Crystal  Symmetry  System  Functional  Remark  Ratio to the clean film's ballistic conductance (along the same crystal direction)
Co  P63/mmc  free-standing 1.19 nm thick (0001) film, 6 atomic layers, with 9.6 F atoms/nm² adsorbed in an ordered layer on the top face, 300 K, current along [1-100]  r2SCAN on rescaled PBEsol geometries  not checked against measurements; for the clean film: a lower magnetic state may have been missed  0.915